Computed values

Formula, Space group, System, Method, Result
MoB₃, #166, -, r2SCAN+SOC, average DOS within approximately ±0.2 eV of the Fermi level 0.117 states/eV per atom
1T-TiS₂, -, +3.38% [112̄0]/[11̄00] shear strain, rVV10, average DOS within approximately ±0.2 eV of the Fermi level 0.153 states/eV per atom; ⟨v_F⟩ 2.510 10⁵ m/s; strain energy 3.669 meV/atom; shear stress τ 1.798 GPa
NbAl, #11, constrained to the VAl lattice, r2SCAN+rVV10+SOC, average DOS within approximately ±0.2 eV of the Fermi level 0.549 states/eV per atom; ⟨v_F⟩ 4.273 10⁵ m/s
K₂SnNbO₆, #225, -, SCAN, average DOS within approximately ±0.2 eV of the Fermi level 0.507 states/eV per atom
CrMo₃Ru₂, #166, ε_biax = +1.2% in the (112̄0) plane, r2SCAN+SOC, "average DOS within approximately ±0.2 eV of the Fermi level 0.648 states/eV per atom; strain energy 5.905 meV/atom; average in-plane normal stress (+ tensile, − compressive) 5.266 GPa"
YPdHgGe₂, #119, constrained to the YPdZnGe₂ lattice, DFT (r2SCAN), average DOS within approximately ±0.2 eV of the Fermi level 0.195 states/eV per atom
B₄N₂PAs, #156, +2.25% [112̄0]/[0001] shear strain, DFT (r2SCAN), average DOS within approximately ±0.2 eV of the Fermi level 0.041 states/eV per atom; strain energy 2.211 meV/atom; shear stress τ 3.406 GPa
B2 RuAl, Pm-3m, "-4.5% uniaxial strain along [111], other dimensions held", DFT-PBEsol, average DOS within approximately ±0.2 eV of the Fermi level 0.721 states/eV per atom; ⟨v_F⟩ 5.970 10⁵ m/s; direction-averaged Drude plasma frequency 8.178 eV; in-plane Drude plasma frequency 8.121 eV; unscreened plasma frequency along c 8.292 eV; (ρλ)_avg over directions 5.411 10⁻¹⁶ Ω m²
CuZn₂Al, #25, -, DFT-PBEsol, average DOS within approximately ±0.2 eV of the Fermi level 0.238 states/eV per atom; ⟨v_F⟩ 8.605 10⁵ m/s; G_Hill 34.40 GPa; modulus of elasticity (Hill average) 93.40 GPa; direction-averaged Drude plasma frequency 6.689 eV; (ρλ)_avg over directions 12.05 10⁻¹⁶ Ω m²
W₂Al, #140, -, hybrid DFT (HSE06), average DOS within approximately ±0.2 eV of the Fermi level 0.359 states/eV per atom; G_Hill 121.8 GPa; modulus of elasticity (Hill average) 315.6 GPa; stiffness matrix element C11 396.7 GPa; stiffness matrix element C12 221.1 GPa; stiffness matrix element C13 163.5 GPa
TaAgPtNi, #119, -, hybrid DFT (HSE06), average DOS within approximately ±0.2 eV of the Fermi level 0.676 states/eV per atom; ⟨v_F⟩ 2.863 10⁵ m/s
HfPdIn₂, #123, -, DFT-PBEsol, average DOS within approximately ±0.2 eV of the Fermi level 0.381 states/eV per atom; ⟨v_F⟩ 6.167 10⁵ m/s; G_Hill 47.74 GPa; modulus of elasticity (Hill average) 126.7 GPa; stiffness matrix element C11 171.6 GPa; stiffness matrix element C12 86.65 GPa
HfZr2Zn3, P4/mmm, -, DFT-PBEsol, average DOS within approximately ±0.2 eV of the Fermi level 0.243 states/eV per atom; G_Hill 52.30 GPa; modulus of elasticity (Hill average) 137.2 GPa; stiffness matrix element C11 157.3 GPa; stiffness matrix element C12 103.0 GPa; stiffness matrix element C13 104.2 GPa
Sn₄SiGe₃, #25, +2.25% [001]/[100] shear strain, rev-vdW-DF2, average DOS within approximately ±0.2 eV of the Fermi level 0.144 states/eV per atom; strain energy 1.478 meV/atom; shear stress τ 0.702 GPa
V₂GaC MAX phase, -, -, r2SCAN+rVV10, average DOS within approximately ±0.2 eV of the Fermi level 0.566 states/eV per atom
Ag5Pt, Pmmm, -, GAM, average DOS within approximately ±0.2 eV of the Fermi level 0.299 states/eV per atom
Ag₂HfZn₃, #123, -, MS2, average DOS within approximately ±0.2 eV of the Fermi level 0.409 states/eV per atom
Ga₂PSb, #156, uniaxial [11̄00] strain of +1%, r2SCAN+SOC, average DOS within approximately ±0.2 eV of the Fermi level 0.023 states/eV per atom
Pd₃Ag, #25, -, MS-PBEl, average DOS within approximately ±0.2 eV of the Fermi level 1.315 states/eV per atom; ⟨v_F⟩ 2.660 10⁵ m/s
Ni2In3, P-3m1, +0.8% uniaxial strain along [11-20], AM05, average DOS within approximately ±0.2 eV of the Fermi level 0.341 states/eV per atom
Sc₃Zn₂Ge, #164, -, DFT (r2SCAN), average DOS within approximately ±0.2 eV of the Fermi level 0.530 states/eV per atom
NbRuMo₂, #216, -, LAK, average DOS within approximately ±0.2 eV of the Fermi level 0.878 states/eV per atom
Y₂BiO₂, #139, ε_biax = +2.4% in the (100) plane, DFT-PBEsol, "average DOS within approximately ±0.2 eV of the Fermi level 0.122 states/eV per atom; average in-plane normal stress (+ tensile, − compressive) 2.552 GPa"
A15 V₃Au, -, -, optB88-vdW, average DOS within approximately ±0.2 eV of the Fermi level 1.780 states/eV per atom